Calculated properties

Li₂ScTa (Pmm2, #25), +1.5% uniaxial strain along [100] by vdW-DF2 (remark: doubtful: the average over energy may be far from the value at the Fermi level itself, and can even change the other way) => mean density of states in a window of roughly ±0.2 eV centred on EF 0.913 states/eV per atom